First-principles data

## BiSb2Te3 (space group P-3m1, trigonal)
r2SCAN+rVV10 results
formation energy: -0.2 eV atom⁻¹

## Be8CoNi4 (space group I4/mmm, tetragonal)
r2SCAN, harmonic results
lowest optical phonon frequency ω_opt(Γ) in r2SCAN (< 0 if imaginary): 106 cm⁻¹
r2SCAN frequency of the highest-lying Γ phonon before the LO-TO correction: 597 cm⁻¹
lowest r2SCAN phonon frequency at zone-boundary points q = G/2 (negative if imaginary): 55 cm⁻¹
most negative vibrational frequency with the r2SCAN meta-GGA (0 if all frequencies are real): 0 cm⁻¹
highest phonon frequency calculated with r2SCAN: 600 cm⁻¹
centre of gravity of the r²SCAN vibrational density of states: 385 cm⁻¹

## TiV2O7 (space group R-3)
r2SCAN+U, of the electrons alone, at long wavelengths results
refraction index: 2.200
birefringence δ: 0.001

## Bi2MgTe4 (space group R-3m, rhombohedral)
HSE06+D3 results
magnetization M: 0.0 μB/atom

## O8Pt3Sn (space group P2/m, monoclinic)
DFT-HSE06 results
calculated lowest direct bandgap: 1.62 eV
D_calc: 10.50 g/cm³

## Y2Sc2Te3Se2S2 (space group P-1), temperature: 600, bands: hse06, carriers: holes, doping: 19
phonons at Γ and the response to a field (r2SCAN) results
ε_static as supplied to AMSET: 31.6

## In3GaO6 (space group R-3), (21-31) surface
DFT-r2SCAN results
remark: may be polar
surface formation energy: 1.2 J m-2

## Al2MnNi (space group I4/mmm, tetragonal)
DFT-r2SCAN results
absolute ratio of negative- to positive-Grüneisen mode contributions to thermal expansion at 300 K, calculated with r²SCAN: 0.00 %
mean linear thermal expansion coefficient at 300 K within the full quasi-harmonic approximation (r2SCAN): 17.5 ppm/K

## CSe2 (space group Cmce, orthorhombic)
rev-vdW-DF2 results
magnetization M: 0.0 μB/atom

## AuGaTe4Zn2 (space group I-42m, tetragonal), (001) face
r2SCAN+rVV10 results
surface formation energy: 0.5 J m-2

## CuO2V (space group R-3m, rhombohedral), temperature: 300, grain: 50
Boltzmann equation in PET-OMat, on a structure that the potential relaxed and DFT didn't results
average lattice thermal conductivity at 300 K for a grain size of 50 nm (BTE, machine-learning potential): 10.24 W/m·K

## NaYSnTe3 (space group Imm2)
r2SCAN+rVV10 results
K_0: 38 GPa